Simulation summary

According to G0W0@r2SCAN, TiBeLi2O4 (space group Pc, No. 7) has a smallest vertical quasi-particle gap at the G₀W₀ level with an r²SCAN reference of 7.83 eV and a minimum direct gap minus fundamental gap from G0W0 on top of r2SCAN of 0.08 eV.

According to G0W0@r2SCAN, Cs2MgF4 (space group I4/mmm) has a smallest vertical quasi-particle gap at the G₀W₀ level with an r²SCAN reference of 10.54 eV and a minimum direct gap minus fundamental gap from G0W0 on top of r2SCAN of 0.18 eV.